DFT results

Co2O3 [Pbcn] was studied in r²SCAN+U, where its minimum Co–O interatomic distance equals 1.85 Å.